According to r2SCAN, Ta3C2 in R-3m has a misfit strain for the best symmetry-preserving match to AlN(0001) of 0.9 %, a smallest commensurate supercell area on AlN(0001) with strain ≤ 2% of 8 Å², a misfit strain ε on the AlN(0001) substrate (optimal simple match with symmetry preserved) of 0.9 % and an in-plane strain for the best simple epitaxial match to (0001)-oriented AlN of 0.9 %.
According to r2SCAN, HfWC2 in P63/mmc has a misfit strain for the best symmetry-preserving match to AlN(0001) of 0.4 %, a smallest commensurate supercell area on AlN(0001) with strain ≤ 2% of 8 Å², a misfit strain ε on the AlN(0001) substrate (optimal simple match with symmetry preserved) of 0.4 % and an in-plane strain for the best simple epitaxial match to (0001)-oriented AlN of 0.4 %.
According to r2SCAN, anti-CdI2-type ditantalum carbide has a misfit strain for the best symmetry-preserving match to AlN(0001) of 0.1 %, a smallest commensurate supercell area on AlN(0001) with strain ≤ 2% of 8 Å², a misfit strain ε on the AlN(0001) substrate (optimal simple match with symmetry preserved) of 0.1 % and an in-plane strain for the best simple epitaxial match to (0001)-oriented AlN of 0.1 %.
According to r2SCAN, C2 Ta2 Ti1 in R-3m has a misfit strain for the best symmetry-preserving match to AlN(0001) of 0.1 %, a smallest commensurate supercell area on AlN(0001) with strain ≤ 2% of 8 Å², a misfit strain ε on the AlN(0001) substrate (optimal simple match with symmetry preserved) of 0.1 % and an in-plane strain for the best simple epitaxial match to (0001)-oriented AlN of 0.1 %.